First-principles data

PBEsol run on S₄Se₂TeZn₇ (space group No. 8) finished: bulk modulus = 69 GPa
PBEsol run on Br₆K₂S (space group No. 225) finished: bulk modulus = 16 GPa
PBEsol run on CsHg₂Li₂RbS₄ (space group No. 35) finished: bulk modulus = 21 GPa
PBEsol run on AuClI₂Rb₄ (space group No. 10) finished: bulk modulus = 12 GPa
PBEsol run on FePdPtV (space group No. 119) (remark: doubtful) finished: bulk modulus = 217 GPa
r2SCAN run on MoAs2 (space group C2/m), at 20 GPa finished: bulk modulus = 239 GPa
SevenNet-0 (machine-learned potential) run on In₂LaO₆Y (space group No. 31) finished: bulk modulus = 138 GPa
MACE-MPA-0 (machine-learned potential) run on AgAlGeS₂Se₂ (space group No. 5) finished: bulk modulus = 33 GPa
PBEsol run on CsLi₂NaS₄Sn₂ (space group No. 8) finished: bulk modulus = 11 GPa
rev-vdW-DF2 run on In₂PdZr (space group No. 123) finished: bulk modulus = 109 GPa
HSE06 run on PtTa (space group No. 123) finished: bulk modulus = 269 GPa
PBEsol run on RbKLaYO4 (space group P2/m) finished: bulk modulus = 79 GPa
PET-MAD-S 1.6 (machine-learned potential) run on Ba6SeSTe4 (space group C2/m) finished: bulk modulus = 34 GPa
PBEsol run on Ca₂LiPSe (space group No. 123) finished: bulk modulus = 40 GPa
MACE-MPA-0+D3(BJ) (machine-learned potential) run on OS₂Sc₂ (space group No. 36) finished: bulk modulus = 109 GPa
PET-OMat-S (machine-learned potential) run on BaPtSnZn₂ (space group No. 107) finished: bulk modulus = 57 GPa
PBEsol run on Ag₃GeZr₂ (space group No. 25) finished: bulk modulus = 126 GPa
PET-OMat-S (machine-learned potential) run on AsLiSr (space group No. 187) finished: bulk modulus = 36 GPa
PET-OMat-S (machine-learned potential) run on MoRh₂Ru₄Ta (space group No. 123) finished: bulk modulus = 271 GPa
PBEsol run on AlAs₂Ga₄P₃ (space group No. 44) finished: bulk modulus = 79 GPa
PET-OMat-S (machine-learned potential) run on N₃TaV₂ (space group No. 155) finished: bulk modulus = 339 GPa
PET-MAD-S 1.6 (machine-learned potential) run on Li₄PbRh₄Si₃ (space group No. 107) finished: bulk modulus = 64 GPa
SevenNet-l3i5 (machine-learned potential) run on MgS₃Y₂ (space group No. 164) finished: bulk modulus = 76 GPa
PBEsol run on NSbV₂ (space group No. 194) finished: bulk modulus = 149 GPa